{"formula": "MgO", "case": "V_Mg-N_O associate, charge -2, spin 1/2, about C4v symmetry, nucleus: Mg with 5 O at 2.05 to 2.18 Å and 1 N at 2.09 Å, 2.09 Å from the atom with the most spin, mean of 4 alike", "xc": "r²SCAN on HSE06 geometries", "remark": "the isotropic part lacks core polarization", "isotropic ²⁵Mg hyperfine coupling a [MHz]": 4.05, "axial ²⁵Mg hyperfine coupling b (A∥ = a + 2b) [MHz]": -0.19}
{"formula": "α-quartz SiO₂", "case": "Mg_Si-C_Si associate, charge -1, spin 1/2, about C1 symmetry, nucleus: Mg with 4 O at 1.87 to 2.00 Å, part of the defect, 3.67 Å from the atom with the most spin", "xc": "DD-PBE0 on HSE06 geometries", "remark": "the isotropic part lacks core polarization", "isotropic ²⁵Mg hyperfine coupling a [MHz]": 0.05, "axial ²⁵Mg hyperfine coupling b (A∥ = a + 2b) [MHz]": -0.10}